DFT results

cubic BaFeO3 (Pm-3m) | r²SCAN+U | ρ 6.44 g/cm³ | decomposition energy (negative if stable) 47 meV per atom | DOS(EF) 0.17 per eV per atom [lab value: BaFeO3 (perovskite type): density 6.303 g/cm³ (X-ray cell volume)]
ScHfRuRh (F-43m) | r²SCAN | ρ 10.64 g/cm³ | decomposition energy (negative if stable) 43 meV per atom | crystal binding energy relative to isolated atoms 6.46 eV per atom | DOS(EF) 0.26 per eV per atom
Mg3FeO4 (Pm-3m) | r²SCAN+U | ρ 4.18 g/cm³ | decomposition energy (negative if stable) 19 meV per atom
Cu2MgGeTe4 (I-42m) | r²SCAN+rVV10 | ρ 5.43 g/cm³ | decomposition energy (negative if stable) 31 meV per atom | crystal binding energy relative to isolated atoms 3.31 eV per atom
ScIn3S6 (R3) | r²SCAN | ρ 4.38 g/cm³ | decomposition energy (negative if stable) 38 meV per atom | crystal binding energy relative to isolated atoms 3.98 eV per atom
CsSbO3 (Fd-3m) | r²SCAN+rVV10 | ρ 6.38 g/cm³ | decomposition energy (negative if stable) 100 meV per atom | crystal binding energy relative to isolated atoms 4.09 eV per atom
Sr2VO4 (I4/mmm) | r²SCANh | ρ 5.25 g/cm³ | decomposition energy (negative if stable) -18 meV per atom
Y4NiGa3 (Pmm2) | r²SCAN | ρ 5.63 g/cm³ | decomposition energy (negative if stable) 47 meV per atom | crystal binding energy relative to isolated atoms 4.33 eV per atom | DOS(EF) 0.68 per eV per atom
La2Cu4Zn5 (Fmmm) | r²SCAN | ρ 7.37 g/cm³ | decomposition energy (negative if stable) 26 meV per atom | crystal binding energy relative to isolated atoms 3.07 eV per atom | DOS(EF) 0.43 per eV per atom
Sn4SiS6 (Cc) | r²SCAN+rVV10 | ρ 4.05 g/cm³ | crystal binding energy relative to isolated atoms 3.89 eV per atom
Ag2CdSnS4 (Pmn2_1) | r²SCAN | ρ 4.86 g/cm³ | decomposition energy (negative if stable) -9 meV per atom | crystal binding energy relative to isolated atoms 3.18 eV per atom [lab value: Ag2CdSnS4 (orthorhombic, Cmc21): density 4.9521 g/cm³ (X-ray density)]
Y2RuGa4Si2 (I4/mmm) | r²SCAN | ρ 5.99 g/cm³ | decomposition energy (negative if stable) 143 meV per atom | crystal binding energy relative to isolated atoms 4.48 eV per atom | DOS(EF) 0.40 per eV per atom
413 MAX phase AlTi4N3 | r²SCAN | ρ 4.81 g/cm³ | decomposition energy (negative if stable) -22 meV per atom | crystal binding energy relative to isolated atoms 6.22 eV per atom | DOS(EF) 0.15 per eV per atom [lab value: density 4.7 g/cm³ (413 MAX phase)]
SrCdBi2 (I4/mmm) | r²SCAN+rVV10 | ρ 8.29 g/cm³ | decomposition energy (negative if stable) -17 meV per atom | crystal binding energy relative to isolated atoms 2.69 eV per atom | DOS(EF) 0.19 per eV per atom [lab value: density 8.35 g/cm³ (SrZnBi2 type, single crystal, X-ray density, X-ray diffraction)]
BiSb7Te12 (C2/m) | r²SCAN+rVV10 | ρ 6.50 g/cm³ | decomposition energy (negative if stable) -3 meV per atom | crystal binding energy relative to isolated atoms 2.76 eV per atom
HfSe2S (P-1) | r²SCAN+rVV10 | ρ 6.86 g/cm³ | crystal binding energy relative to isolated atoms 5.06 eV per atom
Al2GeSe (I-42d) | r²SCAN | ρ 3.61 g/cm³ | decomposition energy (negative if stable) 13 meV per atom | crystal binding energy relative to isolated atoms 3.84 eV per atom
Ti2Ta2C3 (R-3m) | r²SCAN | ρ 9.93 g/cm³ | crystal binding energy relative to isolated atoms 7.65 eV per atom | DOS(EF) 0.41 per eV per atom
HgMoO4 (C2/c) | r²SCAN | ρ 7.24 g/cm³ | decomposition energy (negative if stable) -63 meV per atom | crystal binding energy relative to isolated atoms 4.49 eV per atom
LaSbTe (P4/nmm) | r²SCAN+rVV10 | ρ 6.91 g/cm³ | decomposition energy (negative if stable) 6 meV per atom | crystal binding energy relative to isolated atoms 4.64 eV per atom | DOS(EF) 0.22 per eV per atom
TiO2-II (Pbcn) | r²SCAN | ρ 4.33 g/cm³ | decomposition energy (negative if stable) 8 meV per atom | crystal binding energy relative to isolated atoms 6.77 eV per atom [lab value: density 4350 kg/m³ (α-PbO2 type, theoretical density from unit cell); TiO2 (rutile, P42/mnm): cohesive energy 458 kcal/mol]
BaSm2CoO5 (Imm2) | r²SCAN+U | ρ 7.32 g/cm³ | decomposition energy (negative if stable) -31 meV per atom
Zr2CO (R-3m) | r²SCAN | ρ 6.90 g/cm³ | decomposition energy (negative if stable) 27 meV per atom | crystal binding energy relative to isolated atoms 7.43 eV per atom | DOS(EF) 0.26 per eV per atom
Fe8Al3 (R-3m) | r²SCAN | ρ 6.54 g/cm³ | decomposition energy (negative if stable) 58 meV per atom | crystal binding energy relative to isolated atoms 4.51 eV per atom | DOS(EF) 1.06 per eV per atom
CdAsP (I2_12_12_1) | r²SCAN+rVV10 | ρ 5.17 g/cm³ | decomposition energy (negative if stable) 24 meV per atom | crystal binding energy relative to isolated atoms 2.78 eV per atom
Li3Pd4Te (I4/mmm) | r²SCAN+rVV10 | ρ 8.25 g/cm³ | crystal binding energy relative to isolated atoms 3.60 eV per atom | DOS(EF) 0.309 per eV per atom
BaAg2O2 (I4_1/amd) | r²SCAN | ρ 6.90 g/cm³ | decomposition energy (negative if stable) 17 meV per atom | crystal binding energy relative to isolated atoms 3.97 eV per atom
YHfN (P-6m2) | r²SCAN | ρ 8.87 g/cm³ | decomposition energy (negative if stable) 203 meV per atom | crystal binding energy relative to isolated atoms 6.23 eV per atom | DOS(EF) 0.32 per eV per atom
NiTeO3 (R-3) | r²SCAN+U | ρ 5.12 g/cm³ | decomposition energy (negative if stable) 18 meV per atom
Ga3O3(PO4) (R3m) | r²SCAN+rVV10 | ρ 4.85 g/cm³ | decomposition energy (negative if stable) -7 meV per atom | crystal binding energy relative to isolated atoms 5.23 eV per atom [lab value: density 4.807 g/cm³ (single crystal, 293 K, X-ray density, single-crystal XRD)]
AlV2O6 (P2_1) | r²SCAN+U | ρ 4.33 g/cm³ | decomposition energy (negative if stable) 39 meV per atom
ordered MgSe0.75S0.25 (R3m) | r²SCAN | ρ 3.00 g/cm³ | decomposition energy (negative if stable) 19 meV per atom | crystal binding energy relative to isolated atoms 3.68 eV per atom